DFT results

PBEsol run on Pd3Nb2S8 in Pbam, on the lattice of Pd3Nb2Se8 (remark: doubtful: a control may not isolate what it is meant to, or may not be quite as described) finished: mean electron mass = 0.70 m_e
PBE run on MgZn6O7 in C2/m finished: mean electron mass = 0.21 m_e